| crystal | case | method | remark | E_bind of H (isolated-atom reference, positive = stable against loss of the atom), E_F at the amorphous InGaZnO4 VBM [eV] | binding energy with respect to atomic H (positive = exothermic binding) at E_F = E_V + E_g/2 of amorphous InGaZnO4 [eV] | energy gain on capture of a free H atom (positive if bound), Fermi level at the a-InGaZnO4 conduction band minimum [eV] |
|---|---|---|---|---|---|---|
| substitutional Sn on the Ga site plus added H near the a-SiO2/a-InGaZnO4 heterointerface (interface model 2) | 2.5 Å into the a-InGaZnO4 from interface 1 | r²SCAN | one site in one model; includes a wider rearrangement of the stack; not checked against measurements | 4.16 | 3.40 | 2.65 |